Compound; Symmetry; System; Method; Volume [A^3/atom]
Hg4Cd2STe5; P3m1; [1-100] axis strained uniaxially by +1.5%; PBEsol; 33
ZnCuAuTa; F-43m; -; LDA; 15